First-principles data

Task: estimate the r²SCAN result for Cu6CSe [P-6m2, no. 187].
Answer: near-Fermi-level density of states (DOS, window half-width ≈ 0.2 eV) 0.178 states/eV per atom

Q: What does BLYP give for TaP [P-6m2, no. 187] (cell parameters taken from MoP)?
A: The near-Fermi-level density of states (DOS, window half-width ≈ 0.2 eV) is 0.173 states/eV per atom and the average Fermi velocity is 4.138 10⁵ m/s.

Q: What does GGA-PBEsol give for Cr2AlAs [P21, no. 4] (-1.5% (100) biaxial strain)?
A: The near-Fermi-level density of states (DOS, window half-width ≈ 0.2 eV) is 0.970 states/eV per atom, the spin polarization around the Fermi energy is 14.95 %, the max. atomic spin moment ms is 0.894 μB, the total energy per atom referenced to zero strain is 6.062 meV atom⁻¹ and the average in-plane stress (σxx + σyy)/2 (tensile > 0) is -4.712 GPa.

Q: What does WC give for beta-LiAl?
A: The near-Fermi-level density of states (DOS, window half-width ≈ 0.2 eV) is 0.176 states/eV per atom and the average Fermi velocity is 5.503 10⁵ m/s.

Q: What does r²SCAN give for CaRuO2S [P4/mmm]?
A: The near-Fermi-level density of states (DOS, window half-width ≈ 0.2 eV) is 0.618 states/eV per atom and the spin polarization around the Fermi energy is 31.73 %.

Task: estimate the GGA-PBEsol result for TaSiC2 [P3m1] (-1% biaxial strain in the (0001) plane).
Answer: near-Fermi-level density of states (DOS, window half-width ≈ 0.2 eV) 0.237 states/eV per atom, total energy per atom referenced to zero strain 3.614 meV atom⁻¹ and average in-plane stress (σxx + σyy)/2 (tensile > 0) -4.246 GPa

Q: What does GGA-PBEsol give for fluorite-type ScH2 [Fm-3m]?
A: The near-Fermi-level density of states (DOS, window half-width ≈ 0.2 eV) is 0.234 states/eV per atom and the average Fermi velocity is 5.662 10⁵ m/s.

Q: What does r²SCAN give for Zr2Ti3N5 [C2/m, no. 12]?
A: The near-Fermi-level density of states (DOS, window half-width ≈ 0.2 eV) is 0.403 states/eV per atom.

Task: estimate the LDA result for Au5Sn [R32, no. 155].
Answer: near-Fermi-level density of states (DOS, window half-width ≈ 0.2 eV) 0.264 states/eV per atom

Q: What does LDA give for Si2VMo2N5 [R3m, no. 160] (uniaxial strain ε = +1.5% along [0001])?
A: The near-Fermi-level density of states (DOS, window half-width ≈ 0.2 eV) is 0.419 states/eV per atom.

Task: estimate the LAK result for IrNi3GeSi3 [Pm, no. 6].
Answer: near-Fermi-level density of states (DOS, window half-width ≈ 0.2 eV) 0.265 states/eV per atom

Q: What does GGA-PBE give for Cu5Co3 [P-6m2, no. 187]?
A: The near-Fermi-level density of states (DOS, window half-width ≈ 0.2 eV) is 1.129 states/eV per atom, the spin polarization around the Fermi energy is -72.04 % and the max. atomic spin moment ms is 1.655 μB.